Compound; Space group; Case; Functional; Directionally averaged lattice thermal conductivity κ_L at 300 K from the r2SCAN phonon BTE [W/m·K]; κ_lat along the lowest-conductivity axis (T = 300 K, BTE, r²SCAN) [W/m·K]; κ_L,max/κ_L,min at 300 K (r2SCAN, BTE); Mean relative spectral width of the phonon modes at 300 K from Boltzmann transport theory at the r²SCAN level [%]; Ratio of coherence conductivity κ_c to total lattice thermal conductivity κ_L at 300 K (BTE with the r2SCAN functional) [%]
Pb1 Se2 Sn2 Te1; Pnma, No. 62; temperature: 300; Boltzmann equation in r²SCAN+rVV10; 0.79; 0.47; 2.60; 3.36; 19.37